Calculated properties

GaAlNAs (Pmn21), (110) surface, 12.6 Å film
functional: hybrid DFT (HSE06)
IP: 5.81 eV

tetragonal KNa$_2$VO$_4$ (100) (I-42m, No. 121), 14.3 Å thick film
functional: DFT (PBEsol)
IP: 6.14 eV

monoclinic TiVO$_4$ (010) (P2$_1$/m, No. 11), 7.3 Å thick film
functional: DFT (r2SCAN)
IP: 5.36 eV

LiCl (F-43m), (110) surface, 11.5 Å film
functional: hybrid DFT (HSE06)
IP: 8.53 eV